Calculated properties

1. Fe4Co (C2/m, monoclinic), (100) surface, 3.5-Å-thick slab: DFT-PBEsol (remark: doubtful) WF 4.7 eV
2. Ga3Al2P3As2 (R3m), (11-20) surface, 7.8 Å film: DFT-PBE electron affinity (EA) 4.2 eV
3. InAlS3 (R3c), neutral H interstitial, 30-atom cell: PBEsol+D3(BJ) calculated largest gap near EF 1.520 eV, calculated highest occupied to lowest unoccupied eigenvalue gap 0.000 eV
4. cubic SrSi2: r2SCAN0 (remark: doubtful: the step to a band edge, which was taken from another method's bands, may not hold here) calculated largest gap near EF 1.293 eV, calculated highest occupied to lowest unoccupied eigenvalue gap 1.293 eV; vs experiment: band gap = 0.04 eV (SrSi2 type, thermal gap from carrier density at 180-300 K, Hall carrier density)
5. InGa4AlSb6 (R3, rhombohedral), neutral Cu interstitial defect (Cu_i), calculated in a cell of 24 atoms: DFT-PBEsol maximum atomic displacement in the host lattice 0.124 Å
6. Sn2Pt2Se5S3, nanosheet: DFT-PBE (remark: doubtful) electron affinity (EA) 4.7 eV
7. Fe2Ni (P-3m1, trigonal), (10-10) surface, 13.5-Å-thick slab: PW91 near-Fermi-level density of states (DOS, window half-width ≈ 0.2 eV) 1.081 states/eV per atom, electron spin polarization in an energy window around EF -44.24 %, maximum site-projected spin moment 2.898 μ_B
8. Al3P2As (Imm2, orthorhombic), (100) surface, 5.8-Å-thick slab: PBE+D3 ionization potential (IP) 5.5 eV